DFT results

h-boron nitride (P6_3/mmc, hexagonal), (O_N + H_i) complex, at the measured lattice, charge +1, spin 1/2, about Cs symmetry, nucleus: B with 3 N at 1.44 to 1.46 Å, 2.98 Å from the atom with the most spin, mean of 2 alike by DD-PBE0 on HSE06 geometries → isotropic ¹¹B hyperfine coupling a -4.75 MHz, axial ¹¹B hyperfine coupling b (A∥ = a + 2b) 0.89 MHz, quadrupole coupling eQVzz/h of ¹¹B 3.66 MHz, net spin on the atom (in its Voronoi cell) 0.003 electrons